DFT results

r2SCAN+rVV10 predicts that bütschliite K2Ca(CO3)2 has a cohesive energy per atom of 5.54 eV per atom.
r2SCAN+rVV10 gives KAg2PS4 (I-42m, no. 121) a cohesive energy per atom of 3.48 eV per atom.
Measurements on As2O5 (P212121) find a cohesive energy of 4.32 eV per atom. DFT (r2SCAN) predicts that As2O5 (P212121) has a cohesive energy per atom of 4.06 eV per atom.
RPA gives monoclinic GeP (on the r2SCAN+rVV10 structure) a cohesive energy per atom of 3.63 eV per atom.
DFT (r2SCAN) predicts that antifluorite Mg2Sn has a cohesive energy per atom of 2.49 eV per atom.
Measurements on YCl3 (C2/m) find a cohesive energy of 4.64 eV per atom (heats of formation). DFT (r2SCAN) gives YCl3 (C2/m) a cohesive energy per atom of 4.61 eV per atom.
DFT (r2SCAN) predicts that YNiAl (P-62m, no. 189) has a cohesive energy per atom of 4.71 eV per atom.
r2SCAN+rVV10 predicts that Cs3Bi2I6Cl3 (P-3m1, no. 164) has a cohesive energy per atom of 2.76 eV per atom.
DFT (r2SCAN) gives Sr2Si5N8 (Pmn21, no. 31) a cohesive energy per atom of 5.73 eV per atom.
DFT (r2SCAN) gives LuCd4O(BO3)3 (Cm, no. 8) a cohesive energy per atom of 5.33 eV per atom.
DFT (r2SCAN) predicts that perovskite BaZrS3 (Pnma, no. 62) has a cohesive energy per atom of 5.46 eV per atom.
DFT (r2SCAN) predicts that Cu3CdTi4O12 (Im-3, no. 204) has a cohesive energy per atom of 5.61 eV per atom.
RPA gives scheelite-type PbWO4 (I41/a) (on the r2SCAN structure) a cohesive energy per atom of 5.54 eV per atom.
DFT (r2SCAN) gives LaRhO3 (Pnma, no. 62) a cohesive energy per atom of 5.96 eV per atom.
DFT (r2SCAN) gives K2B4O7 (P-1, no. 2) a cohesive energy per atom of 6.13 eV per atom.
DFT (r2SCAN) gives RbBa2P5O15 (Pc, no. 7) a cohesive energy per atom of 5.47 eV per atom.
RPA predicts that Na2SiO3 (Cmc21, no. 36) (on the r2SCAN structure) has a cohesive energy per atom of 4.93 eV per atom.
r2SCAN+rVV10 predicts that cubic Hf3N4 (I-43d) has a cohesive energy per atom of 7.49 eV per atom.
Experiment gives HgCl2 (Pnma) a cohesive energy of 529 kJ/mol (298 K). r2SCAN+rVV10 predicts that HgCl2 (Pnma) has a cohesive energy per atom of 1.97 eV per atom.
r2SCAN+rVV10 gives Na2CdGe2Se6 (Cc, no. 9) a cohesive energy per atom of 3.24 eV per atom.
r2SCAN+rVV10 gives delafossite CuGaO2 (R-3m, no. 166) a cohesive energy per atom of 4.77 eV per atom.
r2SCAN+rVV10 predicts that chalcopyrite-type ZnGeP2 has a cohesive energy per atom of 3.49 eV per atom.
r2SCAN+rVV10 gives vacancy-ordered double perovskite Rb2SnBr6 (Fm-3m, no. 225) a cohesive energy per atom of 2.96 eV per atom.
DFT (r2SCAN) gives RbC8 (Fddd) a cohesive energy per atom of 6.91 eV per atom.
Experimentally, Bi2S3 (Pnma) has a cohesive energy of 2.89 eV per atom (heats of formation). diffusion Monte Carlo gives bismuthinite (Bi2S3) (on the r2SCAN+rVV10 structure) a cohesive energy per atom of 3.06 eV per atom.
DFT (r2SCAN) predicts that corundum-type Rh2O3 has a cohesive energy per atom of 4.75 eV per atom.
DFT (r2SCAN) predicts that Ga4SnS7 (Pc, no. 7) has a cohesive energy per atom of 3.72 eV per atom.
Measurements on MoO2 (P21/c) find a cohesive energy of 6.03 eV per atom (heats of formation). RPA gives monoclinic MoO2 (P21/c, no. 14) (on the r2SCAN+U structure) a cohesive energy per atom of 5.56 eV per atom.
r2SCAN+rVV10 predicts that K2AgVS4 (Fddd, no. 70) has a cohesive energy per atom of 3.89 eV per atom.
RPA predicts that Hf3Ge2 (P4/mbm, no. 127) (on the r2SCAN structure) has a cohesive energy per atom of 6.05 eV per atom.
In the lab, CuI (F-43m) shows a cohesive energy of 123 kcal/mol (four-coordinate structure). DFT (r2SCAN) gives gamma-CuI a cohesive energy per atom of 2.77 eV per atom.
r2SCAN+rVV10 gives Ga2Sn2S5 (Pna21, no. 33) a cohesive energy per atom of 3.85 eV per atom.